Computed values

aqueous cleavage of the Al-F bond of AlF2(H2O)3-F by F⁻, plus 3 explicit H2O, etchant conc. 1 M, route beginning with attachment of the incoming group to the metal by ωB97M-V/SMD//B3LYP-D4 (remark: this method missed its lab check) -> electronic energy of the reactant complex relative to the isolated reactants -85.5 kJ/mol, electronic energy change from the separated reactants to the first transition state (forming the Al-F bond) -53.1 kJ/mol, electronic energy of the intermediate (bond intact, new non-water ligand on the metal) relative to separated reactants -99.6 kJ/mol, Eel(TS2, Al–F cleavage) − Eel(separated reactants) -53.3 kJ/mol, electronic energy ΔE of the product complex referenced to the free reactants -83.9 kJ/mol
amorphous indium gallium tin oxide (In:Ga:Sn = 4:1:1 in atomic ratio) with interstitial hydrogen, charge: -1, H–Sn bond: 1.72 Å, H–In bond: 2.41 Å, nearest O to H: 2.49 Å by DFT-r2SCAN (remark: a learned potential made the glass; this method's wavenumbers just missed their lab check) -> ω_max of H (harmonic) 1793 cm⁻¹, net charge on H by Bader partitioning -0.37 e
SiH2F_ads → SiH2_ads + F_ads on silicon-terminated tetragonal WSi2(112) by optB88-vdW//rev-vdW-DF2 (remark: not checked against measurements) -> ΔE of reaction with adsorbates at infinite separation -0.44 eV
4H-SiC (P63mc), O on C's site next to a vacancy of Si, 4H polytype, charge -2, on the Si site with 4 C at 1.88 to 1.89 Å and the C site with 4 Si at 1.88 to 1.90 Å, atom: C with 3 Si at 1.77 to 1.78 Å, 2.1 Å from the defect by HSE06 ΔSCF on r²SCAN geometries (remark: such values missed their lab check) -> C 1s BE shift referenced to the same crystallographic site in the pristine host -2.72 eV, C 1s core-level shift with respect to the site-averaged pristine bulk value -2.75 eV
Ru on Ta's site in amorphous Ta2N, mean over sites by DFT-r2SCAN (remark: not checked against measurements; a learned potential made the glass) -> substitutional energy with respect to bulk ruthenium and bulk tantalum 1.05 eV
amorphous HfO2 with 6.7 OH per nm², after replacing 1.7 OH per nm² by Cl, 1.20 nm² cell by rev-vdW-DF2//r²SCAN+rVV10 (remark: a rebuilt layer, which a real surface needn't reach; one patch of a glass that a learned potential made) -> shift of the vacuum level from the unmodified surface, relative to the potential deep in the slab 0.56 eV
rutile polymorph of TiO2, C2/m phase in a (111) film, misfit strain um = +0.5%, referred to ideal rutile axes a ≤ b by DFT (LDA) (remark: the same calculation in r2SCAN+rVV10 missed its lab check; r2SCAN+rVV10 missed a lab check of how strain shifts anatase's soft mode; undoped rutile TiO2 comes out much too soft) -> soft-mode frequency along the a axis 106 cm⁻¹, soft-mode frequency (E ∥ b) 106 cm⁻¹, frequency of the soft mode polarized along c 88 cm⁻¹, a-axis soft-mode contribution normalized to the a-axis ionic dielectric constant 0.58, relative weight of the soft mode in the phonon part of the permittivity (E ∥ b) 0.58, fraction of the c-axis ionic permittivity due to the soft mode 0.13
gaseous IrCp(CO)(NMe3) by PBE0-D3(BJ) -> dipole moment μ 4.62 D, ε_HOMO -4.58 eV, calculated energy difference between the LUMO and the HOMO 4.20 eV, zero-point vibrational energy (ZPVE) 569.1 kJ/mol, standard molar entropy S°_m(298 K) 475 J/(mol K), ω of the strongest IR band (harmonic) 2010 cm⁻¹
heavily W-doped In2O3 (Ia-3) with 3.12% substitution on the In sublattice (9.5×10²⁰ cm⁻³), uncharged dopants in a regular array, each next to 6 oxygen atoms, r2SCAN lattice as before doping, point symmetry 2 at the dopant, SOC ignored by HSE06 on r²SCAN geometries (remark: not checked against measurements; another form is close in energy, and other methods may prefer it; one dopant per cell can't show mixed charge states) -> n/ND 1
6-atom iron nucleus on the surface of monolayer WSe2, most stable configuration found, no reaction with the surface by DFT-PBEsol (remark: the same calculation in r2SCAN+rVV10 missed its lab check; a much lower form may have been missed) -> energy per atom to break the cluster up completely into isolated adatoms on the surface 1.38 eV, dissociation energy for loss of one atom as an isolated adatom 2.59 eV, energy per atom relative to the bulk metal 2.15 eV, cluster binding energy per atom with respect to atoms in vacuum (> 0 if bound) 3.50 eV, energy cost of dividing into two surface-bound clusters with 3 and 3 atoms 3.79 eV
ruthenium aluminide (No. 221), tensile axis [111], superimposed isotropic tension held at 2 GPa, remaining stresses relaxed, with the hydrostatically expanded crystal as the stress and strain reference by DFT-r2SCAN (remark: run without spin, though a magnetic state lies lower at the highest stress) -> lateral strain ε_lat normal to the plane containing the load axis and [1-10] at 1% longitudinal tensile strain -0.2 %, lateral strain ε_lat normal to the plane containing the load axis and [1-10] at 2.5% longitudinal tensile strain -0.6 %, lateral strain ε_lat normal to the plane containing the load axis and [1-10] at 5% longitudinal tensile strain -1.2 %, lateral strain ε_lat normal to the plane containing the load axis and [1-10] at 7.5% longitudinal tensile strain -1.8 %, lateral strain ε_lat normal to the plane containing the load axis and [1-10] at 10% longitudinal tensile strain -2.4 %, lateral strain ε_lat normal to the plane containing the load axis and [1-10] at 12.5% longitudinal tensile strain -3.0 %
rock salt nickel hydride, at the r2SCAN equilibrium geometry by DFT-PBEsol -> mean Fermi velocity vF 4.70 ×10⁵ m/s
a-In–Ga–Zn–O with cation ratio In:Ga:Zn = 1:1:2, O atom (neighbours Zn at 1.94 Å (which has 5 O), Zn at 1.99 Å (4 O), Ga at 2.11 Å (6 O), In at 2.15 Å (5 O); 2.35 Å from the defect) with the most spin in its sphere at interstitial H (charge 0; as H on metal; nearest metals Zn at 1.7 Å, Zn at 1.7 Å, Ga at 2.7 Å, Zn at 3.1 Å and In at 3.2 Å) by LAK on r²SCAN geometries (remark: a learned potential made the glass; the structure isn't a minimum in HSE06; this form is never the stable one in HSE06) -> Fermi contact coupling A_iso of ¹⁷O -51.0 MHz, ¹⁷O hyperfine principal value (smallest in magnitude) -19.0 MHz, ¹⁷O hyperfine principal value (intermediate in magnitude) -20.0 MHz, largest-magnitude ¹⁷O A-tensor principal component -114 MHz
NH3 on O-precovered Pt(111) (quarter monolayer, fcc hollows, 2×2 periodicity), molecular adsorption, coverage 0.94 nm⁻² by r²SCAN+rVV10 -> Bader net charge on the adsorbed molecule or its fragments 0.28 e, adsorption-induced work function change -0.98 eV
adsorbed SiCl(CH3)3 on Cu(111) by detailed balance with unit sticking on rev-vdW-DF2 (remark: this method missed its lab check on binding energies) -> log10 of the rate constant for desorption in s⁻¹ at 200 °C 11.5, log10 of the rate constant for desorption in s⁻¹ at 300 °C 12.1, log10 of the rate constant for desorption in s⁻¹ at 400 °C 12.5
Ca-doped InGaZnO4 (R3m, 11.1% of Zn sites substituted, 1.4×10²¹ cm⁻³), Ga and Zn ordered into separate layers, periodic impurities in the neutral charge state, lattice vectors from r2SCAN before doping, SOC off by HSE06 on r²SCAN geometries (remark: not checked against measurements) -> number of mobile carriers per dopant in the bands of the host 0.00, calculated host Eg without dopants 2.995 eV, calculated Eg between filled and empty bands (doped supercell, sampled k-points) 3.145 eV
dinickel silicide (No. 62), substitutional H (H_Ni) in the off-centre configuration, Ni site, Wyckoff 4c, nearest neighbor Si, dNN = 2.32 Å by DFT-PBEsol (remark: not checked against measurements) -> defect formation energy relative to the lowest-energy H site at the Ni-rich limit where a native defect becomes spontaneous 1.44 eV, defect formation energy relative to the lowest-energy H site at the Si-rich limit where a native defect becomes spontaneous 0.00 eV, ΔEf relative to the most stable H site (midpoint chemical potentials) 0.36 eV
single-layer HfSe2 capped with an oppositely oriented PtSe2 monolayer in the AbC AcB arrangement, site order bottom to top, uppercase = anion, coherently strained layers by r²SCAN+rVV10 (remark: not checked against measurements) -> calculated band gap 0.81 eV
α-cristobalite SiO2(101) surface with 4.9 single silanol groups per nm², surface Si atom (bonded to 4 O; 2.9 Å below the surface's top heavy atom; one of 4 alike) by PBEsol ΔSCF on r²SCAN+rVV10 geometries (remark: its lab check passed, but had no case like this) -> Si 2p3/2 XPS binding energy on the vacuum scale with single-line experimental calibration 108.39 eV
gaseous AsCl3⁻, doublet, anion of: arsenic trichloride by ωB97X-D3(BJ) -> ω_harm (mode 1 of 6, numbered by increasing wavenumber) 36 cm⁻¹, ω_harm (mode 2 of 6, numbered by increasing wavenumber) 104 cm⁻¹, ω_harm (mode 3 of 6, numbered by increasing wavenumber) 156 cm⁻¹, ω_harm (mode 4 of 6, numbered by increasing wavenumber) 202 cm⁻¹, ω_harm (mode 5 of 6, numbered by increasing wavenumber) 243 cm⁻¹, ω_harm (mode 6 of 6, numbered by increasing wavenumber) 398 cm⁻¹
three-step RhCp(CO)2/CH3CH2I/H2 thermal ALD process for Rh on Rh(111), doses: 10 Pa for 2 s then 100 Pa for 10 s then 100 Pa for 10 s, with 5 s purges by a mean-field microkinetic model on r²SCAN+rVV10//rev-vdW-DF2 (worse than guessing on published processes) (remark: this model missed its lab check; the model has no sink for the precursor's carbon, so any that stays limits growth; the slab's lower magnetic state isn't used; no growth of Rh; that may be false, as this functional puts deposition too far uphill; not yet steady) -> net Rh deposition per ALD cycle at 100 °C 0.021 atoms/nm²
bare C54-TiSi2(001), etch step ClF3(g) → ClF (near the surface, with no covalent bond to it) + F (on 1 Si and 1 Ti) + F (on 1 Ti) (ClF3 breaking its Cl-F bond), 1.57 nm² supercell by r²SCAN+rVV10 (remark: not checked against measurements; the surface is metastable, as it has a lower form) -> reaction energy relative to the separated reactants -7.84 eV
SiCl3_ads → SiCl2_ads + Cl_ads on silicon-terminated NbSi2(10-12) by r²SCAN+rVV10//rev-vdW-DF2 (remark: not checked against measurements) -> ΔE of reaction with adsorbates at infinite separation -0.50 eV
Ce-substituted Pca2₁ ZrO2, 9.38% of cation sites, fully relaxed, one Zr29Ce3O64 special quasirandom structure (SQS), single-domain, x_1 along the long axis and x_3 along P, with P referenced to fluorite by DFT (LDA) (remark: not checked against measurements) -> elastic modulus C11 382 GPa, elastic modulus C22 388 GPa, elastic modulus C33 374 GPa, elastic modulus C23 140 GPa, elastic modulus C13 135 GPa, elastic modulus C12 163 GPa